rutile GeO2 in P42/mnm, Zn on Ge's site, charge 0, spin 1, about Cs symmetry, nucleus: Ge with 6 O at 1.82 to 1.95 Å, 1.95 Å from the atom with the most spin by DD-PBE0 on HSE06 geometries (remark: the isotropic part lacks core polarization) → isotropic hyperfine coupling A$_{iso}$ of the ⁷³Ge nucleus 6.59 MHz, b(⁷³Ge) (hyperfine tensor with A∥ = a + 2b) -0.15 MHz